When CaF2-type NiSi<sub>2</sub> (under biaxial strain of +2.4% in the (001) plane) is calculated with r2SCAN meta-GGA, the density of electronic states g(E) within roughly 0.2 eV on either side of the Fermi level is 0.282 states/eV per atom and the mean Fermi speed is 7.350 10⁵ m/s.

We ran DFT (PBEsol) on AuCs<sub>2</sub>F<sub>6</sub>Pd (#225) and found that its density of electronic states g(E) within roughly 0.2 eV on either side of the Fermi level is 0.316 states/eV per atom.

We ran vdW-DF on ordered Hf<sub>0.5</sub>Ti<sub>0.5</sub>N (#123) and found that its density of electronic states g(E) within roughly 0.2 eV on either side of the Fermi level is 0.445 states/eV per atom and its mean Fermi speed is 6.860 10⁵ m/s.

When Hf3ZrN4 (C2/m) (+2% uniaxial strain along [001], other dimensions held) is calculated with rev-vdW-DF2, the density of electronic states g(E) within roughly 0.2 eV on either side of the Fermi level is 0.304 states/eV per atom.

We ran PBE+SOC on Ti2SiGe (Pmmm) (+3% shear strain between [010] and [001]) and found that its density of electronic states g(E) within roughly 0.2 eV on either side of the Fermi level is 0.556 states/eV per atom.

We ran DFT-LDA on MoS<sub>2</sub> (#166) and found that its density of electronic states g(E) within roughly 0.2 eV on either side of the Fermi level is 0.282 states/eV per atom and its total energy with respect to the R3m structure is 262.8 meV atom⁻¹.

When CNb (#187) (fixed NbN cell) is calculated with rSCAN, the density of electronic states g(E) within roughly 0.2 eV on either side of the Fermi level is 0.690 states/eV per atom and the mean Fermi speed is 4.223 10⁵ m/s.

We ran DFT-LDA on KYCu2O4 (Amm2) and found that its density of electronic states g(E) within roughly 0.2 eV on either side of the Fermi level is 0.159 states/eV per atom and its spin polarisation of the electronic states near the Fermi level is -50.93 %.

We ran DFT (PBE) on Ba<sub>2</sub>HfTe<sub>4</sub> (#139) (under biaxial strain of +2.4% in the (001) plane) (remark: doubtful) and found that its density of electronic states g(E) within roughly 0.2 eV on either side of the Fermi level is 0.100 states/eV per atom.

We ran DFT (PBE) on NbSi<sub>4</sub>Ti (#22) and found that its density of electronic states g(E) within roughly 0.2 eV on either side of the Fermi level is 0.254 states/eV per atom.

When PbSc<sub>2</sub>Zn (#123) (uniaxial [100] strain of +3%) is calculated with DFT-LDA, the density of electronic states g(E) within roughly 0.2 eV on either side of the Fermi level is 0.688 states/eV per atom and the mean Fermi speed is 2.975 10⁵ m/s.

When cubic perovskite FeLaO<sub>3</sub> (under an applied pressure of 5 GPa) is calculated with PW91, the density of electronic states g(E) within roughly 0.2 eV on either side of the Fermi level is 0.504 states/eV per atom and the spin polarisation of the electronic states near the Fermi level is -64.49 %.

When PW (#187) (under an applied pressure of 10 GPa) is calculated with DFT (PBEsol), the density of electronic states g(E) within roughly 0.2 eV on either side of the Fermi level is 0.366 states/eV per atom and the mean Fermi speed is 7.051 10⁵ m/s.

When Fe<sub>3</sub>Mn (#221) (+1.5% equibiaxial strain in (001), other strain components zero) is calculated with DFT (PBE) (remark: doubtful), the density of electronic states g(E) within roughly 0.2 eV on either side of the Fermi level is 1.734 states/eV per atom, the mean Fermi speed is 2.578 10⁵ m/s, the energy difference ΔE with respect to the unstrained lattice is 9.718 meV atom⁻¹ and the mean in-plane stress σ<sub>∥</sub> (positive = tensile) is 8.744 GPa.

When Cd2BiCl (R3m) is calculated with DFT-LDA, the density of electronic states g(E) within roughly 0.2 eV on either side of the Fermi level is 0.213 states/eV per atom and the mean Fermi speed is 4.634 10⁵ m/s.

We ran WC on ordered In<sub>0.5</sub>Ga<sub>0.5</sub>Bi (#156) and found that its density of electronic states g(E) within roughly 0.2 eV on either side of the Fermi level is 0.088 states/eV per atom.

We ran DFT (PBE) on Ag<sub>6</sub>SbSn (#25) and found that its density of electronic states g(E) within roughly 0.2 eV on either side of the Fermi level is 0.250 states/eV per atom.

We ran DFT (PBE) on In2GaAlSe6 (R3) (+2% uniaxial strain along [0001]) (remark: doubtful) and found that its density of electronic states g(E) within roughly 0.2 eV on either side of the Fermi level is 0.020 states/eV per atom.

We ran DFT (PBE) on Sr2TiVO6 (P4/mmm) and found that its density of electronic states g(E) within roughly 0.2 eV on either side of the Fermi level is 0.228 states/eV per atom, its spin polarisation of the electronic states near the Fermi level is 59.84 % and its maximum local spin moment is 0.829 μB.

When Li2CdSn (Fm-3m) is calculated with r2SCAN meta-GGA, the density of electronic states g(E) within roughly 0.2 eV on either side of the Fermi level is 0.326 states/eV per atom and the mean Fermi speed is 9.396 10⁵ m/s.

We ran DFT (PBEsol) on Ir<sub>2</sub>PdPtSi<sub>4</sub> (#6) (fixed Ir<sub>2</sub>PtCoSi<sub>4</sub> cell) and found that its density of electronic states g(E) within roughly 0.2 eV on either side of the Fermi level is 0.221 states/eV per atom.

When MoReSe4 (P-6m2) (on the lattice of MoReS4) is calculated with SCAN, the density of electronic states g(E) within roughly 0.2 eV on either side of the Fermi level is 0.406 states/eV per atom.

When delta-FeSe (under biaxial strain of -1.5% in the (0001) plane) is calculated with DFT-LDA, the density of electronic states g(E) within roughly 0.2 eV on either side of the Fermi level is 1.222 states/eV per atom, the mean Fermi speed is 2.566 10⁵ m/s, the spin polarisation of the electronic states near the Fermi level is -45.13 % and the maximum local spin moment is 1.950 μB.

We ran DFT-LDA on Ni<sub>3</sub>Sn<sub>4</sub> (#12) (-1.5% strain along [001], no Poisson relaxation) and found that its density of electronic states g(E) within roughly 0.2 eV on either side of the Fermi level is 0.407 states/eV per atom.

When MoN<sub>2</sub>Ti (#164) is calculated with DFT (PBEsol) (remark: doubtful), the density of electronic states g(E) within roughly 0.2 eV on either side of the Fermi level is 0.263 states/eV per atom.

We ran DFT (PBE) on half-Heusler AuLuSn (under an applied pressure of 1 GPa) and found that its density of electronic states g(E) within roughly 0.2 eV on either side of the Fermi level is 0.079 states/eV per atom.

When Ge<sub>9</sub>Pb (#160) is calculated with WC, the density of electronic states g(E) within roughly 0.2 eV on either side of the Fermi level is 0.089 states/eV per atom.

We ran r2SCAN+SOC on C<sub>4</sub>ThZn<sub>4</sub> (#87) (fixed ThAl<sub>4</sub>C<sub>4</sub> cell) and found that its density of electronic states g(E) within roughly 0.2 eV on either side of the Fermi level is 0.710 states/eV per atom.

When C<sub>2</sub>HfW (#166) is calculated with optB88-vdW, the density of electronic states g(E) within roughly 0.2 eV on either side of the Fermi level is 0.284 states/eV per atom and the mean Fermi speed is 5.994 10⁵ m/s.

We ran TPSS on NbTaC2 (R3m) and found that its density of electronic states g(E) within roughly 0.2 eV on either side of the Fermi level is 0.415 states/eV per atom and its mean Fermi speed is 5.534 10⁵ m/s.

We ran DFT (PBE) on Hf3TiC4 (Pmmm) (-2% biaxial strain in the (001) plane) and found that its density of electronic states g(E) within roughly 0.2 eV on either side of the Fermi level is 0.136 states/eV per atom.

When YSi2 (P6/mmm) is calculated with DFT-LDA, the density of electronic states g(E) within roughly 0.2 eV on either side of the Fermi level is 0.578 states/eV per atom and the mean Fermi speed is 6.985 10⁵ m/s.